Calculated properties

Crystal  Space group  System  Method  Remark  Energy of substitution [eV]
TaRuNi4  F-43m  Co on the Ru site (CoRu), sublattice concentration 1/4  r2SCAN meta-GGA  -  0.03
beta-lead dioxide  P4_2/mnm  Se on the O site (SeO), sublattice concentration 1/16  LAK  doubtful: it includes the strain energy of another functional's geometry  2.99
ZrS  P4/nmm  N substituting for S, 1 in 16  r2SCAN+D3(BJ)  -  0.63
ordered PbSe0.625Te0.375  C2/m  As on the Te site (AsTe) (site 1 of 2), sublattice concentration 1/9  DFT-LDA  doubtful: it includes the strain energy of another functional's geometry  1.25
SrGaSi  I4_1md  Ba on the Sr site (BaSr), sublattice concentration 1/10  PET-OMat-S (machine-learned potential)  -  0.16
YPtAs  P6_3/mmc  La on the Y site (LaY) (site 1 of 2), sublattice concentration 1/12  HSE06 hybrid DFT  -  -0.20
KTaO3  Pm-3m  Cd substituting for K, 1 in 8  DFT (PBEsol)  doubtful  3.55
zinc-blende InSb  F-43m  Al substituting for In, 1 in 16  r2SCAN meta-GGA  -  0.01
aluminum  I4/mmm  substitutional vanadium dopant, sublattice concentration 1/36  HSE06 hybrid DFT  -  -0.53
In4AlP4As  Imm2  Sn on the In site (SnIn) (site 3 of 4), sublattice concentration 1/12  DFT-LDA  doubtful: it includes the strain energy of another functional's geometry  1.22
CdIn2O4  I41/amd  Bi substituting for Cd, 1 in 4  HSE06 hybrid DFT  doubtful: it includes the strain energy of another functional's geometry  1.71
ZrFeNi4  F-43m  Pt on the Ni site (PtNi), sublattice concentration 1/16  SevenNet-0 (machine-learned potential)  -  -0.47